r2SCAN+rVV10 gives an isolated slab with 12 metal-atom layers built from bulk P42/nmc HfO$_2$ in the (100) orientation (indices defined for lattice constants 3.6, 3.6, 5.2 Å, nothing adsorbed) (remark: not checked against measurements; it may have no barrier to the lower form; only metastable) a separation of cation layers 1 and 2 (layer 1 at the face with the higher vacuum level) of 1.497 angstrom, a separation of cation layers 2 and 3 (layer 1 at the face with the higher vacuum level) of 1.957 angstrom, a separation of cation layers 3 and 4 (layer 1 at the face with the higher vacuum level) of 1.710 angstrom, a separation of cation layers 4 and 5 (layer 1 at the face with the higher vacuum level) of 1.853 angstrom, a separation of cation layers 5 and 6 (layer 1 at the face with the higher vacuum level) of 1.702 angstrom and a separation of cation layers 6 and 7 (layer 1 at the face with the higher vacuum level) of 1.912 angstrom.